{"formula": "Ba5OSb2Se", "sg": "P4/mmm, #123", "xc": "r²SCAN+rVV10", "V/N [Å3/atom]": 36.7}